We ran LAK on r2SCAN geometries on a Zn atom (bonded to 4 O at 1.96 to 2.10 Å) in amorphous InGaZnO4 quenched at 270 K/ps (sample 8, generated by quenching, no defect introduced) (remark: such values missed their lab check; a learned potential made the glass) and found that its quadrupole coupling C_Q of ⁶⁷Zn is -22.4 MHz.